Simulation summary

[transition-state theory with Eckart tunneling on ωB97M-V//ωB97X-D3(BJ)] oxidative addition of CH3CH2I to Ir(hfac)(CO)2 in the gas phase, giving Ir(C2H5)(hfac)I(CO)2, hfac: hexafluoroacetylacetonate (remark: this method missed its lab check on rates; may be far slower at low pressure; backside and radical paths weren't searched): log10 of the reaction probability per collision (100 °C, high-pressure limit) = -26.0, log10 of the reaction probability per collision (200 °C, high-pressure limit) = -21.7, log10 of the reaction probability per collision (300 °C, high-pressure limit) = -19.0, log10 of the reaction probability per collision (400 °C, high-pressure limit) = -17.0
[transition-state theory with Eckart tunneling on ωB97M-V//ωB97X-D3(BJ)] reaction of Ga(CH3)2I with HI to form Ga(CH3)I2 and CH4 in the gas phase (remark: this method missed its lab check on rates): log10 of the reaction probability per collision (100 °C, high-pressure limit) = -10.0, log10 of the reaction probability per collision (200 °C, high-pressure limit) = -8.8, log10 of the reaction probability per collision (300 °C, high-pressure limit) = -7.9, log10 of the reaction probability per collision (400 °C, high-pressure limit) = -7.2
[transition-state theory with Eckart tunneling on ωB97M-V//ωB97X-D3(BJ)] gas-phase ligand-exchange reaction InCl3 + BBr3 → InBrCl2 + BBr2Cl (remark: not checked against measurements; overstated, as the saddle lies below the reactants): log10 of the reaction probability per collision (100 °C, high-pressure limit) = -2.2, log10 of the reaction probability per collision (200 °C, high-pressure limit) = -2.9, log10 of the reaction probability per collision (300 °C, high-pressure limit) = -3.3, log10 of the reaction probability per collision (400 °C, high-pressure limit) = -3.6
[transition-state theory with Eckart tunneling on ωB97M-V//ωB97X-D3(BJ)] gas-phase protolysis MnCp2 + HI → MnCpI + CpH (remark: this method missed its lab check on rates; a ground state's spin is unsure): log10 of the reaction probability per collision (100 °C, high-pressure limit) = -6.8, log10 of the reaction probability per collision (200 °C, high-pressure limit) = -6.1, log10 of the reaction probability per collision (300 °C, high-pressure limit) = -5.7, log10 of the reaction probability per collision (400 °C, high-pressure limit) = -5.3
[transition-state theory with Eckart tunneling on ωB97M-V//ωB97X-D3(BJ)] vapor-phase conversion of Al(CH3)2Cl and NH2 into Al(CH2)(CH3)Cl and NH3 by an abstraction mechanism (remark: overstated, as the saddle lies below the reactants): log10 of the reaction probability per collision (100 °C, high-pressure limit) = -0.8, log10 of the reaction probability per collision (200 °C, high-pressure limit) = -1.5, log10 of the reaction probability per collision (300 °C, high-pressure limit) = -1.9, log10 of the reaction probability per collision (400 °C, high-pressure limit) = -2.2
[transition-state theory with Eckart tunneling on ωB97M-V//ωB97X-D3(BJ)] reaction in which gaseous TaBr5 and Al(N(CH3)2)3 swap ligands to produce gaseous Ta(N(CH3)2)Br4 and Al(N(CH3)2)2Br (remark: not checked against measurements; in ωB97M-V at 300 °C it's limited by collisions, so only an upper bound; overstated, as the saddle lies below the reactants): log10 of the reaction probability per collision (100 °C, high-pressure limit) = 0.0, log10 of the reaction probability per collision (200 °C, high-pressure limit) = 0.0, log10 of the reaction probability per collision (300 °C, high-pressure limit) = 0.0, log10 of the reaction probability per collision (400 °C, high-pressure limit) = -0.2
[transition-state theory with Eckart tunneling on ωB97M-V//ωB97X-D3(BJ)] gas-phase oxidative addition of SiH2Cl2 to IrH(PF3)3 to form IrH(SiH2Cl)Cl(PF3)3 (remark: this method missed its lab check on rates; may be far slower at low pressure): log10 of the reaction probability per collision (100 °C, high-pressure limit) = -9.0, log10 of the reaction probability per collision (200 °C, high-pressure limit) = -8.6, log10 of the reaction probability per collision (300 °C, high-pressure limit) = -8.3, log10 of the reaction probability per collision (400 °C, high-pressure limit) = -8.1
[transition-state theory with Eckart tunneling on ωB97M-V//ωB97X-D3(BJ)] gas-phase ligand exchange Rh(acac)(cod) + Al(CH3)2Cl → Rh(cod)Cl + Al(acac)(CH3)2, acac: acetylacetonate, cod: 1,5-cyclooctadiene (remark: not checked against measurements; overstated, as the saddle lies below the reactants): log10 of the reaction probability per collision (100 °C, high-pressure limit) = -2.0, log10 of the reaction probability per collision (200 °C, high-pressure limit) = -3.1, log10 of the reaction probability per collision (300 °C, high-pressure limit) = -3.7, log10 of the reaction probability per collision (400 °C, high-pressure limit) = -4.2
[transition-state theory with Eckart tunneling on ωB97M-V//ωB97X-D3(BJ)] the gas-phase protolysis RhH(PF3)4 + HCl → RhCl(PF3)4 + H2 (remark: this method missed its lab check on rates): log10 of the reaction probability per collision (100 °C, high-pressure limit) = -25.2, log10 of the reaction probability per collision (200 °C, high-pressure limit) = -20.8, log10 of the reaction probability per collision (300 °C, high-pressure limit) = -17.9, log10 of the reaction probability per collision (400 °C, high-pressure limit) = -15.8
[transition-state theory with Eckart tunneling on ωB97M-V//ωB97X-D3(BJ)] protonolysis channel of the gas-phase Al(C2H5)3 + CH3C(O)OH reaction leading to Al(CH3C(O)O)(C2H5)2 + C2H6 (remark: this method missed its lab check on rates; in ωB97M-V at 300 °C it's limited by collisions, so only an upper bound; overstated, as the saddle lies below the reactants): log10 of the reaction probability per collision (100 °C, high-pressure limit) = 0.0, log10 of the reaction probability per collision (200 °C, high-pressure limit) = 0.0, log10 of the reaction probability per collision (300 °C, high-pressure limit) = 0.0, log10 of the reaction probability per collision (400 °C, high-pressure limit) = -0.2
[transition-state theory with Eckart tunneling on ωB97M-V//ωB97X-D3(BJ)] the gas-phase protolysis Ta(CH3)Cl2F2 + HF → TaCl2F3 + CH4 (remark: this method missed its lab check on rates): log10 of the reaction probability per collision (100 °C, high-pressure limit) = -6.8, log10 of the reaction probability per collision (200 °C, high-pressure limit) = -6.4, log10 of the reaction probability per collision (300 °C, high-pressure limit) = -6.1, log10 of the reaction probability per collision (400 °C, high-pressure limit) = -5.8
[transition-state theory with Eckart tunneling on ωB97M-V//ωB97X-D3(BJ)] silylation Ni(acac)2 + SiH2Cl2 → Ni(SiHCl2)(acac) + acacH in the gas phase, Hacac: acetylacetone (enol), acac: acetylacetonate (remark: not checked against measurements; a ground state's spin is unsure; needs a change of spin, so may be far slower): log10 of the reaction probability per collision (100 °C, triplet path, high-pressure limit) = -23.5, log10 of the reaction probability per collision (200 °C, triplet path, high-pressure limit) = -19.8, log10 of the reaction probability per collision (300 °C, triplet path, high-pressure limit) = -17.4, log10 of the reaction probability per collision (400 °C, triplet path, high-pressure limit) = -15.7